hydroxylated m-HfO2(001) with 7.6 bridging OH/nm², band of the bend of OH bonded to two Hf (the lower in wavenumber of 2 such; 3 modes per cell) at the reacting site before the step O-H* + O-MoO2Cl* → (O)2MoO2* + HCl (earlier: MoO2Cl2 binds at O-H and loses Cl as HCl), lateral cell size 1.1 nm² | rev-vdW-DF2 (remark: such values missed their lab check in r2SCAN+rVV10) | harmonic freq. (intensity-weighted avg.): 764 cm^-1
the transition state of the gas-phase ligand exchange Ir(hfac)(CO)2 + Al(CH3)3 → Ir(CH3)(CO)2 + Al(hfac)(CH3)2, singlet path; hfac: hexafluoroacetylacetonate | ωB97X-D3(BJ) | length of the developing aluminum–oxygen bond: 1.98 angstrom | Mayer bond order of the forming Al-O bond: 0.38
amorphous In-Ga-Zn-O (In:Ga:Zn = 2:1:3), O atom (bonded to 1 Ga and 3 Zn; 3.04 Å from the defect) at an O vacancy (charge 0; the missing O was bonded to 1 In and 2 Zn; nearest metals Zn at 1.2 Å, In at 1.8 Å, Zn at 2.5 Å, Zn at 3.3 Å and Zn at 3.3 Å) | r2SCAN meta-GGA (remark: such values missed their lab check; a learned potential made the glass) | ¹⁷O C_Q: -2.71 MHz | asymmetry parameter η of the electric field gradient tensor: 0.52
the reaction SiF4* → SiF3* + F* on Si-terminated HfSi(210) (axes b < c < a) | rev-vdW-DF2 (remark: not checked against measurements) | reaction energy E_rxn, non-interacting separate adsorbates: -1.02 eV
fourth intermediate in the aqueous cleavage of the Si-N bond of Si(NH2)3-NH2 (a cluster model of silicon nitride) by acid hydrolysis with H3O⁺, 4 further explicit waters, etchant at 1 mol/L, associative path; at this point: adduct | ωB97M-V/SMD//B3LYP-D4 | Si–N(leaving group) Wiberg bond index: 0.45 | IAO partial charge of the central Si: 1.74 e | IAO charge on the leaving N: -0.77 e | Wiberg index of the Si–O bond just formed: 0.69
lone N atom on free-standing monolayer h-BN with a four-atom defect hole consisting of one B site and its three neighbouring sites | rev-vdW-DF2 on r2SCAN+rVV10 geometries (remark: barely checked against measurements) | Eb (most stable site, vs. free atom, positive when bound): 6.40 eV | deepest-site binding energy relative to ½ N2 (negative if favourable): -1.29 eV | ΔE_trap at the deepest site (relative to a pristine-sheet adatom, negative if trapped): -5.89 eV
I adsorbed on clean Ge(100)-p(2×2) with tilted dimers, 7.8 atoms/nm², removal of one surface atom as GeI4(g), lateral cell area of 1.28 nm² | RPBE//r2SCAN+rVV10 (remark: not checked against measurements; a rebuilt layer, which a real surface needn't reach; an upper bound) | E_removal (easiest site found, any ligands from the surface): -0.03 eV
amorphous Ga2O3 (a-Ga2O3), O atom (bonded to 3 Ga; 2.93 Å from the defect) at an O vacancy with one H 3.0 Å away (charge -1; as H on metal; the missing O was bonded to 3 Ga; the metals nearest to the vacant site are Ga at 1.0 Å, Ga at 1.8 Å, Ga at 2.5 Å, Ga at 3.0 Å and Ga at 3.2 Å) | r2SCAN meta-GGA (remark: not checked against measurements; a learned potential made the glass; metals trap two of the electrons; includes a lasting rearrangement of the glass; without the cell's charged background, about 0.2 eV higher per unit of positive charge; with the core hole its sign may differ) | O 1s binding energy shift in the initial-state approximation, relative to the O mean in the pristine film: -0.78 eV | change in the atom's initial-state O 1s binding energy on introducing the defect: -0.18 eV
*Hf(NH)F3 → *Hf(NH)F2 + *F on the Hf/N-terminated HfN(100) facet | RPBE//rev-vdW-DF2 (remark: this method puts whole depositions too far uphill) | reaction energy E_rxn, non-interacting separate adsorbates: 0.28 eV
ordered In0.25Al0.75As in P-43m, substitutional Ba on the Al site, ordered alloy | r2SCAN meta-GGA | Q_Bader(Ba), q = -1: 1.30 e
3C-SiC in F-43m, W on Si's site, 3C polytype, charge +1, spin 1/2, about D2d symmetry, nucleus: C with 3 Si at 1.89 to 1.91 Å and 1 W at 1.99 Å, 1.99 Å from the atom with the most spin, mean of 4 alike | DD-PBE0 on HSE06 geometries | A_iso(¹³C): -13.8 MHz | dipolar part of the ¹³C hyperfine interaction, (A∥ − A_iso)/2: 1.52 MHz | N↑ − N↓ in the atom's Voronoi cell: 0.026 electrons
Si(111):F with one F per top Si, etch step F2(g) → F (on a further Si) + F (on its neighbour Si and a further Si), with the surface's Si-Si parted (the first reaction of F2 near the Si-Si back bond of (*Si)3SiF), lateral cell area of 1.15 nm² | rev-vdW-DF2//r2SCAN+rVV10 (remark: r2SCAN+rVV10 missed its lab check on barriers; a structure isn't fully relaxed; another bond may react more easily) | transition-state energy relative to the separated reactants: 0.14 eV